r2SCAN run on ZnAl2Te4 in P-42m, Cd substituting for Zn, 1 in 4 finished: lattice constant a = 5.962 Å, c-axis length = 6.160 Å, average distance from the dopant site to its 4 nearest neighbors = 2.814 Å, ΔV/V (per-atom volumes) = 1.559 %
HISS run on monoclinic Zn3CdS2Se2 in No. 6, neutral sulfur antisite on the cadmium site, 32-atom cell finished: computed largest E_g near the Fermi energy = 2.672 eV, computed energy separation between the highest filled and lowest empty states = 2.672 eV
SG4 run on hexagonal InNiNb4C2(11-20) slab in No. 187, 7.8 Å film finished: vacuum work function = 3.5 eV
HSE06 run on monoclinic Si5C in No. 10, neutral vacant silicon site (site 3 of 5), 24-atom cell, Si-rich (remark: doubtful: it includes the strain energy of another functional's geometry) finished: formation energy E_f = 1.7 eV
HSE06 run on LaYO3 in P-6m2, N substituting for O, 1 in 18 finished: computed largest E_g near the Fermi energy = 2.512 eV, computed energy separation between the highest filled and lowest empty states = 2.512 eV, total magnetic moment per cell = 1 Bohr magnetons, largest local magnetic moment (spin contribution) = 0.767 Bohr magnetons
MEAM (force field) run on orthorhombic Ni2Co(001) slab in No. 71, 7.3 Å film finished: surface energy = 2.0 J/m^2
PBEsol+SOC run on tetragonal TaCu2LiSe4 in No. 111, tungsten at the tantalum position, 1 in 4 finished: total magnetic moment per cell = 0.935 Bohr magnetons, largest local magnetic moment (spin contribution) = 0.490 Bohr magnetons, maximum absolute m_orb over all atomic sites = 0.022 Bohr magnetons
r2SCAN run on hexagonal Al2RhZr6 in No. 189, silicon at the aluminum position, 1 in 6 finished: near-Fermi-level density of states (DOS, window half-width ≈ 0.4 eV) = 0.944 states/eV per atom